Computed values

Formula; Space group; experiment; Method; Result
CaCO3; R32, no. 155; CaCO3 (calcite, R-3c): electronic permittivity 2.182 (along c, extrapolated from visible refractive index, refractive index dispersion); r²SCAN; "electronic dielectric constant 2.60; lowest Γ-point optical vibrational wavenumber 93 cm⁻¹; highest phonon frequency at Γ with the non-analytical term correction 1559 cm⁻¹; mean polar phonon frequency 153 cm⁻¹"
AgSb5S8; P-1, no. 2; -; r²SCAN; electronic dielectric constant 10.99
KAlF4; P4/mbm; -; r²SCAN; "electronic dielectric constant 1.94; wavenumber of the softest optical phonon -39 cm⁻¹; highest phonon frequency at Γ with the non-analytical term correction 769 cm⁻¹"
ZrTeS2; P21/m, no. 11; -; r²SCAN; electronic dielectric constant 14.14
Tl2CaF4; I4/mmm, no. 139; -; r²SCAN; "electronic dielectric constant 3.29; wavenumber of the softest optical phonon 41 cm⁻¹; highest phonon frequency 416 cm⁻¹"
CsRb2LuF6; P21; -; r²SCAN; "electronic dielectric constant 2.08; lowest Γ-point optical vibrational wavenumber 33 cm⁻¹; highest phonon frequency at Γ with the non-analytical term correction 478 cm⁻¹"
Ba2HgO3; R-3m, no. 166; -; r²SCAN; electronic dielectric constant 3.72
2H-CdI2; -; CdI2 (phase not stated): electronic permittivity 4.3 (along c, infrared reflectivity); r²SCAN; electronic dielectric constant 4.73
CsPbCl2F; Amm2, no. 38; -; r²SCAN; electronic dielectric constant 3.36
rhombohedral double perovskite Pb2ScTaO6; -; -; r²SCAN; "electronic dielectric constant 5.72; lowest Γ-point optical vibrational wavenumber 50 cm⁻¹; highest phonon frequency at Γ with the non-analytical term correction 819 cm⁻¹"
Tl2WO4; P-3m1; -; r²SCAN; electronic dielectric constant 4.18
BaC4O4; C2/m, no. 12; -; r²SCAN; "electronic dielectric constant 3.06; lowest Γ-point optical vibrational wavenumber 106 cm⁻¹; highest phonon frequency at Γ with the non-analytical term correction 1818 cm⁻¹"
Rb2NaBN2; I4/mmm, no. 139; -; r²SCAN; "electronic dielectric constant 3.14; lowest Γ-point optical vibrational wavenumber 38 cm⁻¹; highest phonon frequency at Γ with the non-analytical term correction 1698 cm⁻¹; mean polar phonon frequency 50 cm⁻¹"
KBeAs; P63/mmc, no. 194; -; r²SCAN; electronic dielectric constant 6.11
CaPb2Br6; P-62m; -; r²SCAN; electronic dielectric constant 5.60
Cs2SrGeO4; Pmn21, no. 31; -; r²SCAN; "electronic dielectric constant 2.90; lowest Γ-point optical vibrational wavenumber -39 cm⁻¹; highest phonon frequency at Γ with the non-analytical term correction 792 cm⁻¹"
CsLiCdS2; P3m1, no. 156; -; r²SCAN; "electronic dielectric constant 4.27; wavenumber of the softest optical phonon 54 cm⁻¹; highest phonon frequency at Γ with the non-analytical term correction 355 cm⁻¹; frequency ω for in-phase motion of lithium and its periodic copies 294 cm⁻¹"
RbCdSbTe3; Cmc21, no. 36; -; r²SCAN; electronic dielectric constant 10.58
P2O5; Fdd2, no. 43; -; HSE; "electronic dielectric constant 2.33; lowest Γ-point optical vibrational wavenumber 81 cm⁻¹; highest phonon frequency at Γ with the non-analytical term correction 1433 cm⁻¹"
Ca(N3)2; Fddd; -; r²SCAN; electronic dielectric constant 3.05
Zr2TiGeO8; Cmm2, no. 35; -; r²SCAN; "electronic dielectric constant 5.08; wavenumber of the softest optical phonon 50 cm⁻¹; highest phonon frequency at Γ with the non-analytical term correction 803 cm⁻¹; highest principal index of refraction 2.34; largest principal component of the Born dynamical charge on zirconium 7.07 e"
beta-TaON; P21/c, no. 14; -; r²SCAN; "electronic dielectric constant 7.90; lowest Γ-point optical vibrational wavenumber 130 cm⁻¹; highest phonon frequency at Γ with the non-analytical term correction 845 cm⁻¹; frequency of the softest polar mode 196 cm⁻¹; static birefringence 1.35"
Y3ScO6; Ia-3, no. 206; -; r²SCAN; "electronic dielectric constant 3.88; lowest Γ-point optical vibrational wavenumber 125 cm⁻¹; highest phonon frequency at Γ with the non-analytical term correction 635 cm⁻¹; mean polar phonon frequency 298 cm⁻¹"
Na3BO3; Imm2, no. 44; -; GGA-PBEsol; "electronic dielectric constant 2.47; lowest Γ-point optical vibrational wavenumber 93 cm⁻¹; highest phonon frequency at Γ with the non-analytical term correction 1312 cm⁻¹; reciprocal effective permittivity for polarons (1/ε∞ − 1/ε0) 0.261"
V2O5; P1, no. 1; V2O5 (Pmmn): electronic permittivity 4; r²SCAN; "electronic dielectric constant 5.67; wavenumber of the softest optical phonon 49 cm⁻¹; highest phonon frequency at Γ with the non-analytical term correction 1091 cm⁻¹; largest principal component of the Born dynamical charge on vanadium 9.42 e; highest principal index of refraction 2.63"
TlCN; R3m; -; r²SCAN; "electronic dielectric constant 3.88; lowest Γ-point optical vibrational wavenumber 67 cm⁻¹; highest phonon frequency at Γ with the non-analytical term correction 2107 cm⁻¹"
KIn2F7; Cmmm, no. 65; -; r²SCAN; "electronic dielectric constant 2.20; lowest Γ-point optical vibrational wavenumber 53 cm⁻¹; highest phonon frequency at Γ with the non-analytical term correction 611 cm⁻¹"
Rb2NiF6; Fm-3m; -; r²SCAN; "electronic dielectric constant 2.24; lowest Γ-point optical vibrational wavenumber 86 cm⁻¹; highest phonon frequency at Γ with the non-analytical term correction 675 cm⁻¹; frequency of the softest polar mode 104 cm⁻¹; static birefringence 0.00"
Cs3Ge3SbCl12; R3m, no. 160; -; r²SCAN; electronic dielectric constant 3.88
HgWO4; C2/c, no. 15; -; r²SCAN; electronic dielectric constant 4.76
Mg2TiSiO6; R3, no. 146; -; r²SCAN; "electronic dielectric constant 3.79; lowest Γ-point optical vibrational wavenumber 244 cm⁻¹; highest phonon frequency at Γ with the non-analytical term correction 856 cm⁻¹"
Nd2WO6; P212121, no. 19; -; r²SCAN; "electronic dielectric constant 4.36; lowest Γ-point optical vibrational wavenumber 61 cm⁻¹; highest phonon frequency at Γ with the non-analytical term correction 834 cm⁻¹; mean polar phonon frequency 187 cm⁻¹"